Calculated properties

monoclinic MoNaP2O7 (space group No. 14) by r2SCAN+U -> shear modulus 41.0 GPa, Young's modulus 102 GPa, Poisson ratio 0.25, density 3.53 g/cm³, hydrostatic bulk modulus 66.5 GPa, universal anisotropy index 1.3
InTi4N3 (space group P63/mmc) by DFT-r2SCAN -> shear modulus 144 GPa, Young's modulus 349 GPa, Poisson ratio 0.21, density 6.12 g/cm³, hydrostatic bulk modulus 203 GPa, universal anisotropy index 0.03
rhombohedral BiZr2P (space group No. 160) by DFT-r2SCAN -> shear modulus 67.1 GPa, Young's modulus 168 GPa, Poisson ratio 0.25, density 7.96 g/cm³, hydrostatic bulk modulus 112 GPa, universal anisotropy index 0.54
monoclinic KSbS2 (space group No. 15) by r2SCAN+rVV10 -> shear modulus 9.3 GPa, Young's modulus 24.3 GPa, Poisson ratio 0.31, density 3.26 g/cm³, hydrostatic bulk modulus 18.8 GPa, universal anisotropy index 6.3 [expt.: density = 3.26 g/cm³ (monoclinic, X-ray density)]